Computed values

DFT (LDA) gives Na$_{3}$AgO (Pm$\bar{3}$m) (under biaxial strain of -1.6% in the (001) plane) a theoretical band gap of 0.2 eV.

B3LYP predicts that ordered AlP$_{0.25}$As$_{0.5}$Sb$_{0.25}$ (R3m) (uniaxial strain ∥ [0001]: +0.5%) has a theoretical smallest direct gap of 1.962 eV.

DFT (LDA) gives AlNbTe$_{4}$ (I222) (+4.5% [010]/[001] shear strain) a theoretical smallest direct gap of 0.547 eV.

SevenNet-l3i5 (machine-learned potential) gives CuInSn (P3m1) (remark: without LO-TO splitting) a highest zone-center phonon frequency of 162 cm-1.

PET-MAD-S 1.6 (machine-learned potential) predicts that PdPtSbNa (P3m1) has a shear modulus (Hill average) of 15.84 GPa, a Young's modulus (Hill average) of 44.55 GPa, an elastic constant C11 of 89.55 GPa, an elastic constant C12 of 81.10 GPa, an elastic constant C13 of 54.41 GPa and an elastic constant C33 of 165.3 GPa.

DFT (r2SCAN) predicts that Ge2Si (Imm2) has a lattice constant a of 3.951 Å, a lattice constant b of 11.85 Å, a lattice constant c of 5.587 Å, a density of 4.402 g/cm³ and a mean distance to the nearest neighbour of 2.408 Å.

PET-OMat-S (machine-learned potential) gives ordered SnS$_{0.4}$Se$_{0.4}$Te$_{0.2}$ (R$\bar{3}$m) a shear modulus (Hill average) of 22.22 GPa, a Young's modulus (Hill average) of 57.79 GPa, an elastic constant C11 of 77.08 GPa, an elastic constant C12 of 28.85 GPa, an elastic constant C13 of 40.05 GPa and an elastic constant C33 of 62.51 GPa.

Experimentally, unstrained BaTiO3 (tetragonal, P4mm) has a density of 6.08 g/cm³ (293 K). DFT (PBEsol) predicts that BaTiO$_{3}$ (C222$_{1}$) (under biaxial strain of +0.8% in the (001) plane) has a lattice constant a of 5.755 Å, a lattice constant b of 9.929 Å, a lattice constant c of 13.85 Å, a density of 5.872 g/cm³, a mean distance to the nearest neighbour of 2.082 Å and a shortest distance from Ba to its first shell of neighbours of 2.767 Å.

DFT (PBEsol) gives VNb$_{3}$N$_{4}$ (R$\bar{3}$m) a density of states within about 0.2 eV of the Fermi level of 0.583 states/eV per atom.

DFT (PBEsol) gives CdAs$_{2}$O$_{6}$ (P$\bar{3}$1m) (under biaxial strain of -1.5% in the (0001) plane) an energy relative to the unstrained cell of 6.810 meV/atom and a mean in-plane stress, positive in tension of -6.279 GPa.

PBE+D3(BJ) predicts that Sc$_{2}$CuS$_{3}$Se (P$\bar{6}$m2) (uniaxial strain ∥ [11$\bar{2}$0]: +1.5%) has a density of states within about 0.2 eV of the Fermi level of 0.329 states/eV per atom, a spin polarisation near the Fermi level of -45.29 %, a largest spin moment on one atom of 0.151 μB, an energy relative to the unstrained cell of 1.140 meV/atom and a uniaxial stress, positive in tension of 1.234 GPa.

SevenNet-l3i5 (machine-learned potential) predicts that Sn$_{6}$SSe$_{5}$ (P2/m) (remark: without LO-TO splitting) has a highest zone-center phonon frequency of 176 cm-1.

DFT (PBE) predicts that PdCoO$_{2}$ delafossite (uniaxial strain ∥ [11$\bar{2}$0]: -1.2%) has an energy relative to the unstrained cell of 1.153 meV/atom and a uniaxial stress, positive in tension of -2.826 GPa.

PET-OMAD-S (machine-learned potential) gives IrPtGeSi (Pm) (under biaxial strain of +1.5% in the (001) plane) a volume of 15 Å³/atom.

DFT (PBEsol) gives ordered In$_{0.5}$Al$_{0.5}$P$_{0.5}$As$_{0.5}$ (Pmm2) a formation energy of -0.3 eV/atom.

MACE-MPA-0 (machine-learned potential) predicts that ordered Mg$_{0.5}$Cd$_{0.25}$Zn$_{0.25}$O (P4mm) has a volume of 11 Å³/atom.